formula; case; method; remark; thermochemical threshold energy at 0 K [eV]
gas-phase dissociative ionization e⁻ + SiH(NEt2)2 → SiH(NEt2) + NEt2⁺ (rearranged) + 2 e⁻; -; PBE0-D3(BJ)//ωB97X-D3(BJ); not checked against measurements; 7.38
RuF + F⁺ + 2e⁻ channel in the electron ionization of gas-phase RuF2; -; r2SCAN-D4//ωB97X-D3(BJ); not checked against measurements; 22.96
the gas-phase ion-pair formation e⁻ + TiF3Cl → TiF3⁺ + Cl⁻ + e⁻; -; B2GP-PLYP-D3(BJ)//ωB97X-D3(BJ); not checked against measurements; 9.91
gas-phase ion-pair formation e⁻ + WCpH → WCp⁺ + H⁻ + e⁻; -; B2GP-PLYP-D3(BJ)//ωB97X-D3(BJ); "not checked against measurements; a ground state's spin is unsure"; 9.31
gas-phase ion-pair formation e⁻ + TiCl3(OMe) → TiCl3⁻ + OCH3⁺ (rearranged) + e⁻; -; B2GP-PLYP-D3(BJ)//ωB97X-D3(BJ); not checked against measurements; 9.46
the gas-phase dissociative electron attachment e⁻ + GeF4(py) → GeF3(py) + F⁻; py: pyridine; r2SCAN-D4//ωB97X-D3(BJ); not checked against measurements; 2.02
reaction C2H3F(g) + e⁻ → C2H3⁺(g) + F(g) + 2e⁻; parent molecule: fluoroethylene; CCSD(T)//ωB97X-D3(BJ); -; 13.90
the gas-phase dissociative ionization e⁻ + SH(OEt) → SH⁺ + OEt + 2 e⁻; -; ωB97M-V//ωB97X-D3(BJ); "not checked against measurements; a structure keeps a stray imaginary mode"; 12.92
gas-phase dissociative electron attachment e⁻ + Ir(Me-amd)(CO) → Ir(CO) + Me-amd⁻; Me-amd: N,N'-dimethylacetamidinato; r2SCAN-D4//ωB97X-D3(BJ); not checked against measurements; 1.92
gas-phase dissociative ionization e⁻ + RhCp(CO)(PMe3) → Rh(CO)(PMe3)⁺ + Cp + 2 e⁻; -; PBE0-D3(BJ)//ωB97X-D3(BJ); not checked against measurements; 9.72
gas-phase ion-pair formation e⁻ + GaHMeCl → GaHMe⁺ + Cl⁻ + e⁻; -; r2SCAN-D4//ωB97X-D3(BJ); not checked against measurements; 7.59
gas-phase dissociative ionization e⁻ + dmbd → CH3C(CH2)C(CH2)2 + H⁺ + 2 e⁻; parent molecule: 2,3-dimethyl-1,3-butadiene; PBE0-D3(BJ)//ωB97X-D3(BJ); -; 17.32
the gas-phase dissociative ionization e⁻ + SbH2Br → SbHBr + H⁺ + 2 e⁻; -; ωB97M-V//ωB97X-D3(BJ); not checked against measurements; 16.11
gas-phase ion-pair formation e⁻ + AlCl(OMe) → Al(OMe)⁺ + Cl⁻ + e⁻; -; CCSD(T)//ωB97X-D3(BJ); not checked against measurements; 8.15
the gas-phase ion-pair formation e⁻ + SiBrI → SiI⁺ + Br⁻ + e⁻; -; B2GP-PLYP-D3(BJ)//ωB97X-D3(BJ); not checked against measurements; 7.49
reaction IrF2(OH)(g) + e⁻ → IrF2(g) + OH⁺(g) + 2e⁻; -; B2GP-PLYP-D3(BJ)//ωB97X-D3(BJ); not checked against measurements; 15.53